Ca2YSbO6 (space group R3)
functional: r2SCAN
valence-band separation E_v1 − E_v2: 0.02 eV

layered hexagonal MgMoN2
functional: r2SCAN
valence-band separation E_v1 − E_v2: 0.70 eV

GeTe (space group Pmmn)
functional: r2SCAN+rVV10
valence-band separation E_v1 − E_v2: 0.65 eV

Fr2SeCl6 (space group Fm-3m)
functional: r2SCAN+rVV10
valence-band separation E_v1 − E_v2: 0.31 eV

RbNa2TaSe4 (space group I-42m)
functional: r2SCAN+rVV10
valence-band separation E_v1 − E_v2: 0.00 eV

Ba2LaSbO6 (space group Fm-3m)
functional: r2SCAN
valence-band separation E_v1 − E_v2: 0.00 eV

Tl2CrO4 (space group Pnma)
functional: r2SCAN
valence-band separation E_v1 − E_v2: 0.00 eV

Sr2PbS3 (space group Immm)
functional: r2SCAN+rVV10
valence-band separation E_v1 − E_v2: 0.89 eV

K3CaHP2O8 (space group C2/m)
functional: r2SCAN
valence-band separation E_v1 − E_v2: 0.05 eV

Cs2KI3 (space group P-3m1)
functional: r2SCAN+rVV10
valence-band separation E_v1 − E_v2: 0.00 eV

Sr3DyRhO6 (space group R-3c)
functional: r2SCAN
valence-band separation E_v1 − E_v2: 0.00 eV

K5NaI6 (space group C2/m)
functional: r2SCAN+rVV10
valence-band separation E_v1 − E_v2: 0.00 eV

SnB4S7 (space group Pmn21)
functional: r2SCAN
valence-band separation E_v1 − E_v2: 0.35 eV

SrHfO3 (space group Pnma)
functional: r2SCAN
valence-band separation E_v1 − E_v2: 0.00 eV

KGaBr4 (space group R3c)
functional: r2SCAN+rVV10
valence-band separation E_v1 − E_v2: 0.00 eV

24R-SiC (space group R3m)
functional: r2SCAN
valence-band separation E_v1 − E_v2: 0.00 eV

carobbiite (KF)
functional: r2SCAN
valence-band separation E_v1 − E_v2: 0.00 eV

NaSmP2S6 (space group P21/c)
functional: r2SCAN
valence-band separation E_v1 − E_v2: 0.00 eV

Mg2RuH6 (space group Fm-3m)
functional: r2SCAN
valence-band separation E_v1 − E_v2: 0.00 eV

Na7O2I3 (space group I4/mmm)
functional: r2SCAN
valence-band separation E_v1 − E_v2: 0.00 eV

Ca2TeBr2 (space group P-3m1)
functional: r2SCAN+rVV10
valence-band separation E_v1 − E_v2: 0.00 eV

BaBiSe3 (space group C2/m)
functional: r2SCAN+rVV10
valence-band separation E_v1 − E_v2: 0.26 eV

Ca3Si3O8(OH)2 (space group P-1)
functional: r2SCAN
valence-band separation E_v1 − E_v2: 0.11 eV

Rb2MgTe2 (space group Ibam)
functional: r2SCAN+rVV10
valence-band separation E_v1 − E_v2: 0.17 eV

FrCuCl6 (space group P-1)
functional: r2SCAN+rVV10
valence-band separation E_v1 − E_v2: 0.40 eV

anatase TiO2
functional: r2SCAN
valence-band separation E_v1 − E_v2: 0.00 eV

C6H9BrN2O6P2 (space group P-1)
functional: r2SCAN+rVV10
valence-band separation E_v1 − E_v2: 0.02 eV

Ba4GaNbO8 (space group P21/c)
functional: r2SCAN
valence-band separation E_v1 − E_v2: 0.00 eV

Ag2TeSe2S (space group Cmc21)
functional: r2SCAN+rVV10
valence-band separation E_v1 − E_v2: 0.00 eV

C23H30O9 (space group P1)
functional: r2SCAN+rVV10
valence-band separation E_v1 − E_v2: 0.03 eV

AcUN3 (space group Pm-3m)
functional: r2SCAN
valence-band separation E_v1 − E_v2: 0.00 eV

Cs2MgGeBr6 (space group Fm-3m)
functional: r2SCAN+rVV10
valence-band separation E_v1 − E_v2: 0.44 eV